crystal	symmetry	case	method	IP [eV]
(11-20)-oriented CuPt-ordered GaAs0.5Sb0.5 surface	R3m, No. 160	film 4.2 angstroms in thickness	DFT (PBE)	4.9
monoclinic Bi2SbGaTe6	Cm, No. 8	nanosheet, layer count 2	rev-vdW-DF2	5.2
(110)-oriented thortveitite-type In2Ge2O7 surface	C2/m, No. 12	film 16.0 angstroms in thickness	HSE06@PBE	8.8
TlAs	-	(110) film, about 9 Å thick	r²SCAN+D3(BJ)	4.9